Simulation summary

oxygen interstitial near the heterointerface of an amorphous HfO$_2$ film on amorphous In$_2$O$_3$, a-HfO$_2$, 2.4 Å from interface 1, neighbours 1 Hf + 2 O at q = +2, 2 Hf + 2 In at q = -2
functional: HISS
remark: one site in one model; shallow levels aren't counted; the defect moves or rebonds away from this site; its depth differs with its charge
stable charge state q at E$_F$ = E$_V$ (amorphous In$_2$O$_3$): 2 e
charge state of lowest formation energy at the conduction band minimum of amorphous In$_2$O$_3$: -2 e